Computed values

monoclinic Rb3Bi2PuS6 [C2/m] by r2SCAN+rVV10 -> calculated direct band gap 1.03 eV, calculated band-gap energy (incl. SOC) 0.55 eV
monoclinic BaLa2RuO7 [P2_1/c] by r²SCAN -> modulus of the ruthenium nuclear quadrupole coupling e²Qq/h 92.7 MHz, highest Ru NQR frequency 27.3 MHz